First-principles data

1. aqueous [CeF2(OH)(H2O)2], distorted trigonal bipyramidal, doublet: B3LYP-D4/C-PCM with no outer waters shortest bond length from Ce to F 2.222 Å, longest bond length from Ce to F 2.232 Å, bond length from Ce to hydroxide 2.253 Å, shortest bond length from Ce to water 2.638 Å, longest bond length from Ce to water 2.659 Å
2. aqueous [CeF3(OH)]⁻, tetrahedral, doublet: B3LYP-D4/C-PCM with no outer waters shortest bond length from Ce to F 2.235 Å, longest bond length from Ce to F 2.255 Å, bond length from Ce to hydroxide 2.295 Å